First-principles data

formula, space group, case, theory, remark, result
wurtzite-phase ZnO(0001) ALD starting surface with 5.6 bridging hydroxyls (OH) per nm², -, "reaction O-H* + O-ZnEt* → (O)2Zn* + C2H6 (later ligand exchange; following O-H* + ZnEt2 → O-ZnEt* + C2H6; the grafted Zn is bonded to one O and one OH of the surface), surface supercell of 1.08 nm²", r²SCAN+rVV10, may be largely strain; the polar slab has an unscreened field, zero-point correction to the reaction energy (to the separated products) 0.00 eV
adsorbate-free Si(001)-(2×1), -, "reaction H2O(g) → OH* + H* (dissociative adsorption) at the two atoms of one dimer (bare Si and bare Si), surface supercell of 2.36 nm²", RPBE//r²SCAN+rVV10, r2SCAN+rVV10 missed its lab check on barriers, activation barrier (from the adsorbed state) 0.39 eV; transition-state energy (relative to the separated reactants) -0.06 eV; reverse barrier 2.01 eV
InGaZnO₄, "P2/m, monoclinic", "substitutional selenium impurity at the oxygen site (SeO), ordered cations, at the O site with nearest neighbours 1 Ga + 3 In (d_avg = 2.15 Å), spin moment 0 μB in the +4 charge state and 1 μB in the +3 charge state", HISS, it has rearranged away from the named sites; one charge is never the lowest (negative U); an unsure charge correction; such values missed their lab check, "relaxation energy (charge +4, from the geometry of charge +3) 2.36 eV; Huang Rhys factor (charge +4, from the geometry of charge +3) 55; effective phonon energy (charge +4, along the +4/+3 configuration coordinate) 41 meV; effective phonon energy (charge +3, along the +4/+3 configuration coordinate) 23 meV"
"initially bare α-Al2O3(0001), after adsorbing 2.9 HBr per nm²", -, "removal of one surface atom as H2O(g), 1.37 nm² cell", rev-vdW-DF2//r²SCAN+rVV10, not checked against measurements; an upper bound, "removal energy (at the easiest site found, with any ligands taken from the surface) 2.60 eV"
"bare (010) surface of NiSi (space group Pnma, b < a and b < c)", -, "surface Ni atom (bonded to 3 Si, and to O of the adsorbate; level with the adsorbate-free surface's top heavy atom; one of 2 alike) beside reacted O3 (split into O (on Si) and 2 × O (on Ni and Si)), adsorption density 0.89 nm⁻²", r²SCAN+rVV10, "the thin slab distorts; the surface is metastable, as it has a lower form; other products may be lower", shortest bond length Ni-Si 2.22 Å; longest bond length Ni-Si 2.26 Å; bond length Ni-O (to the adsorbate) 1.94 Å
pristine Ru(0001) slab, -, "loss peak (mostly the C-H stretch of CH2 bonded to C and three Ru; the higher in wavenumber of 2 such) in the infrared difference spectrum (after less before, reacting groups only, field normal to the surface, 20 cm-1 line width) of the step Et* + H* → C2H6 (earlier: C2H6 dissociates at a bond to H), simulation cell of 1.0 nm²", r²SCAN+rVV10, not checked against measurements; the product may have lower forms, "infrared intensity lost (per cell, as that of one line of the same height) 2.9 km/mol"
electron-impact fragmentation of SbO(OH)₂ gas into the cation Sb(OH)₂⁺ and the atomic anion O⁻, -, -, r²SCAN-D4//ωB97X-D3(BJ), not checked against measurements, thermochemical threshold energy at 0 K 9.35 eV
"monoclinic ZrO₂, space group P21/c, doped with scandium (6.25% of cation sites) and containing 1.56% compensating oxygen vacancies", -, "epitaxial constraint: polar phase (111), biaxial strain +3%, orientation of lowest energy for this phase, 1 SQS, Zr₃₀Sc₂O₆₃", r²SCAN+rVV10, not checked against measurements, computed band gap (counting any defect levels) 3.85 eV
the gas-phase dissociation GeMe(OH)3 → Ge(OH)3 + CH3, -, -, PBE0-D3(BJ)//ωB97X-D3(BJ), not checked against measurements, bond dissociation energy at 0 K 3.38 eV
gaseous Ni(MeCp)F, -, name: fluoro(methylcyclopentadienyl)nickel, r²SCAN-D4//ωB97X-D3(BJ), "the singlet is spin-contaminated, so the true gap is probably about twice this", electronic energy of the singlet relative to the triplet 0.41 eV
Ir(111) with one fcc-bound O atom per four top-layer Ir atoms (2×2 periodicity), -, "O atom (in C6H15O3Si; bonded to C and Si; one of 2 alike) of reacted Si(OEt)4 (split into C6H15O3Si (on Ir and O) and C2H5O (on Ir)), adsorption density 0.98 nm⁻²", RPBE ΔSCF on r²SCAN+rVV10 geometries, not checked against measurements; other products may be lower, "core-level O 1s binding-energy shift (relative to O bonded to C and Si in gaseous Si(OEt)4, after adding the adsorbate-free surface's work function) -0.64 eV"
amorphous Si₃N₄ surface with 4.3 NH₂ nm⁻² and 4.3 NH nm⁻², -, "bis(ethylcyclopentadienyl)ruthenium adsorbed on a full inhibitor layer of acetic acid (bound by AcOH + NH2* → C2H3O2* + NH3; 4.3 per nm²), less one molecule per cell,, supercell area of 1.16 nm²", r²SCAN+rVV10, not checked against measurements; one patch of a glass that a learned potential made; the slab has a lower form, molecular adsorption energy (negative if bound) -0.98 eV
"Lu-substituted AlN in the zinc blende structure, with a Lu cation site fraction of 4.17%", -, "unstressed, disorder represented by a single Al₄₆Lu₂N₄₈ quasirandom cell", HSE06 on r²SCAN+rVV10 geometries, not checked against measurements, energy relative to the wurtzite phase 58.9 meV per formula unit
amorphous indium gallium zinc oxide with an atomic ratio of In:Ga:Zn = 4:1:1, -, "O atom (bonded to 3 In and 1 Zn; 3.63 Å from the defect) at interstitial H (charge -1; as a hydroxyl; nearest metals In at 2.3 Å, Zn at 2.4 Å, In at 2.5 Å, Zn at 2.5 Å and In at 2.7 Å)", DFT (r2SCAN), "not checked against measurements; a learned potential made the glass; it may ionize in a larger cell; metals trap two of the electrons, and in HSE06 such forms are almost never as stable as charge +1; without the cell's charged background, about 0.2 eV higher per unit of positive charge; with the core hole its sign may differ", initial-state O 1s binding-energy shift (relative to its element's mean in the defect-free film) -0.54 eV; initial-state O 1s binding-energy shift (relative to the same atom without the defect) -0.28 eV
Si–Cl bond cleavage by F⁻ in Si(SiH₃)₃–Cl (a cluster model of halogen-etched silicon) in aqueous solution, -, "3 additional explicit water molecules, 1 M etchant, associative mechanism", ωB97M-V/SMD//B3LYP-D4, "this method missed its lab check; the change with temperature is unreliable; rough, as its top isn't a saddle", "Gibbs energy barrier at 80 °C (largest rise from the reactants or any minimum reached first) 45.8 kJ/mol; log10 of the Eyring rate per bond in s⁻¹ (80 °C, 1 mol/L of etchant) 6.1"
clean (110) surface of molybdenum, -, "tetrakis(dimethylamido)hafnium adsorbed on a full inhibitor layer of bis(dimethylamino)dimethylsilane (bound by SiMe2(NMe2)2 → SiC6H17N2* + ½ H2; 2.0 per nm²), supercell area of 1.54 nm²", transition-state theory on r²SCAN+rVV10, not checked against measurements; with estimated vibrations, log10 of the rate constant of molecular desorption in s⁻¹ (150 °C) 12.3
"bare cubic TaN(100), distorted", -, "C atom (in C4F2; bonded to F and C, and to N of the surface) of reacted hexafluorobutadiene (split into C4F2 (on N and Ta) and 4 × F (on Ta)), coverage 0.65 per nm²", r²SCAN ΔSCF on r²SCAN+rVV10 geometries, "not checked against measurements; the thin slab distorts; the surface is metastable, as it has a lower form; the slab is probably too thin, so it may be 0.4 eV off; other products may be lower", "core-level C 1s binding-energy shift (relative to C bonded to 2 F and C in gaseous C4F6, after adding the adsorbate-free surface's work function) -6.13 eV; initial-state part of the C 1s shift (relative to C bonded to 2 F and C in gaseous C4F6, after adding the adsorbate-free surface's work function) -2.01 eV; final-state (screening) part of the C 1s shift (relative to C bonded to 2 F and C in gaseous C4F6, after adding the adsorbate-free surface's work function) -4.12 eV"
reaction MoO2Cl2* + SiCl3* → MoO2Cl* + SiCl4* on Si-terminated hexagonal MoSi2(10-11), -, -, harmonic transition-state theory on r²SCAN+rVV10//rev-vdW-DF2, "the same calculation in rev-vdW-DF2 missed its lab check on barriers; the surface itself rearranges; close to its periodic image, so may depend on the cell's size; only an estimate, as no saddle converged; further bonds break past the saddle", "log10 of the forward rate constant in s⁻¹ (200 °C, per site at unit coverages) 2.2; log10 of the forward rate constant in s⁻¹ (300 °C, per site at unit coverages) 4.0; log10 of the forward rate constant in s⁻¹ (400 °C, per site at unit coverages) 5.3; log10 of the backward rate constant in s⁻¹ (300 °C, per site at unit coverages) 6.6"
In-Ga-O in the amorphous phase (In:Ga at. ratio 1:1), -, "O atom (bonded to 1 In and 2 Ga; 3.16 Å from the defect) at an O vacancy (charge +2; the missing O was bonded to 1 In and 2 Ga; nearest metals Ga at 1.9 Å, In at 2.5 Å, Ga at 2.7 Å, In at 3.4 Å and Ga at 3.5 Å)", DFT (r2SCAN), such values missed their lab check; a learned potential made the glass; includes a lasting rearrangement of the glass, quadrupole coupling C_Q of ¹⁷O 4.25 MHz; field-gradient asymmetry η 0.65
a free-standing (001) film of 6 cation layers cut from polar orthorhombic (Pca21) HfO2, -, "polar axis c, in-plane lattice relaxed, with areas as cut, with 1 × (OH⁻ added on the positive face and H⁺ added on the negative face) per 26 Å² cell", r²SCAN+rVV10, not checked against measurements, polar displacement in the film's middle as a share of the bulk's (along the bulk's direction) 109 %; polar displacement of the cations relative to the anions in the film's middle (in-plane magnitude) 0.005 Å; polar displacement of the cations relative to the anions in the film's middle (toward the positive face) 0.315 Å
gas-phase ion-pair formation e⁻ + ZnCpCl → ZnCp⁺ + Cl⁻ + e⁻, -, -, PBE0-D3(BJ)//ωB97X-D3(BJ), not checked against measurements, thermochemical threshold energy at 0 K 8.35 eV
HfSiO₄, "I4₁/amd, tetragonal", "phosphorus in an interstitial position (Pᵢ), using elemental reference phases for the atomic chemical potentials", r²SCAN with HSE06 band edges, a lower state may be missing; an unsure finite-size correction; not checked against measurements, formation energy with Fermi level in mid gap 6.68 eV; most stable charge with Fermi level in mid gap 3 e
pristine copper (111) substrate, -, "Cl atom (bonded to 3 Cu of the surface) of reacted SiHCl3 (split into Cl2HSi (on Cu) and Cl (on Cu)), adsorption density 1.14 nm⁻²", PBEsol ΔSCF on r²SCAN+rVV10 geometries, "its lab check passed, but had no case like this; other products may be lower", "core-level Cl 2p3/2 binding energy (from the Fermi level, calibrated to one measured line) 198.30 eV"
gaseous CrS3⁺, -, "doublet, rearranged, cation of: chromium trisulfide", ωB97X-D3(BJ), -, harmonic wavenumber (mode 1 of 6 in ascending order) 60 cm-1; harmonic wavenumber (mode 2 of 6 in ascending order) 106 cm-1; harmonic wavenumber (mode 3 of 6 in ascending order) 295 cm-1; harmonic wavenumber (mode 4 of 6 in ascending order) 337 cm-1; harmonic wavenumber (mode 5 of 6 in ascending order) 422 cm-1; harmonic wavenumber (mode 6 of 6 in ascending order) 677 cm-1
amorphous In-Ga-Zn oxide (In:Ga:Zn = 2:1:1), -, "O atom (bonded to 3 In and 1 Zn; 3.44 Å from the defect) at an O vacancy (charge 0; the missing O was bonded to 2 In, 1 Ga and 1 Zn; nearest metals Zn at 1.4 Å, In at 2.3 Å, In at 2.4 Å, Ga at 2.4 Å and Zn at 3.5 Å)", DFT (r2SCAN), such values missed their lab check; a learned potential made the glass; it may ionize in a larger cell, quadrupole coupling C_Q of ¹⁷O 2.19 MHz; field-gradient asymmetry η 0.18
wurtzite AlN, P63mc, "Ag on Al's site, charge -2", HSE06 (partly with r²SCAN force constants) + T-matrix, "not checked against measurements; the defect's scattering is probably a little low; a weak resonance can come from the cell's size; from a small supercell, whose images affect the defect strongly", resonant phonon-scattering frequency 2.6 THz
"uncovered Cu(111) compared with a SiOCH surrogate, methylated amorphous SiO₂ carrying 2.8 Si-bound CH₃ and 1.4 OH per nm²", -, "initial uptake of pentakis(dimethylamido)tantalum after the inhibitor acetylacetone (enol) (100 Pa; a layer with a one-molecule gap in each cell wherever it stays), precursor partial pressure 10 Pa", transition-state theory on optB88-vdW//r²SCAN+rVV10 (no better than guessing on published processes), "r2SCAN+rVV10 missed its lab check on sticking probabilities; first steps on ideal surfaces, not a film's selectivity; one patch of a glass that a learned potential made; the slab may have a lower form; this approach missed its lab check on selectivity; uptake on Cu(111) may be too high", log10 of the uptake rate on Cu(111) over that on SiOCH (150 °C) 0.0; log10 of the uptake rate on Cu(111) over that on SiOCH (250 °C) -0.1; log10 of the uptake rate on Cu(111) over that on SiOCH (350 °C) -0.5
tetragonal P42/nmc Hf₀.₅Zr₀.₅O₂ with Ge substituting 6.25% of the cations, -, "epitaxial constraint: polar phase (001), biaxial strain +1%, orientation of lowest energy for this phase, 1 SQS, Hf₁₅Zr₁₅Ge₂O₆₄", DFT-PBEsol, "the same calculation in r2SCAN+rVV10 missed its lab check; the tetragonal cell is distorted, and is tetragonal only on average", "mean static permittivity (at fixed strain) 26.8; static permittivity normal to the film (at fixed strain, with its fourfold axis in the film's plane) 32.3; lowest principal static permittivity (at fixed strain) 18.9; middle principal static permittivity (at fixed strain) 29.1; highest principal static permittivity (at fixed strain) 32.3"
CH₃C(CH₃)O adsorbate on Rh(111), -, -, detailed balance with unit sticking on optB88-vdW//rev-vdW-DF2, the same calculation in rev-vdW-DF2 missed its lab check on binding energies, log10 of the desorption rate constant in s⁻¹ (200 °C) 8.9; log10 of the desorption rate constant in s⁻¹ (300 °C) 10.6; log10 of the desorption rate constant in s⁻¹ (400 °C) 11.7
delta-ZnCl₂ (100), -, "top Zn atom (originally bonded to 4 Cl) carrying 2 CO, cell area 1.82 nm²", r²SCAN+rVV10, a state may be metastable, Bader charge of the Zn atom 1.24 e; total Bader charge of the ligands 0.05 e; outward displacement of the Zn atom 0.65 Å; length of the Zn atom's shortest bond to the surface 2.29 Å; number of the Zn atom's remaining bonds to the surface 3
a Ge dangling bond (backed by two Ge and one O) near the interface of SiO2 on Ge(001), -, "0.6 Å into the Ge from interface 1, total charge 0, reaction: Ge• + H2 → Ge-H + H", DFT (r2SCAN), "one path at one site in one model; the released atom ends up bonded, not free; not checked against measurements", energy of the initial state relative to the neutral dangling bond alone and H2 in the gas 0.12 eV; energy of the transition state relative to the neutral dangling bond alone and H2 in the gas 0.94 eV; reaction energy from separated reactants to separated products 1.51 eV
"freestanding (112̄0)-oriented α-Ga₂O₃ (corundum structure, R3̄c) film 6 cation layers thick", -, "indexed in a 5.0 × 5.0 × 13.4 Å basis, double-sided HF adsorption, 2 per side per 39 Å² cell", r²SCAN+rVV10, not checked against measurements, "spacing between cation layers 1 and 2 (counted from the surface, mean of both faces) 2.506 Å; spacing between cation layers 2 and 3 (counted from the surface, mean of both faces) 2.492 Å; spacing between cation layers 3 and 4 (counted from the surface, mean of both faces) 2.495 Å"